Simulation summary

[GGA-PBEsol] NbOI2-structured monolayer TaOCl2, relaxed from a polar initial structure (remark: the same calculation in r2SCAN+rVV10 missed its lab check; it has no polar well): metal polar displacement along the M–O chain axis = 0.000 Å
[GGA-PBEsol] NbOI2-structured monolayer HfOF2, relaxed from a polar initial structure (remark: the same calculation in r2SCAN+rVV10 missed its lab check; it has no polar well): metal polar displacement along the M–O chain axis = 0.000 Å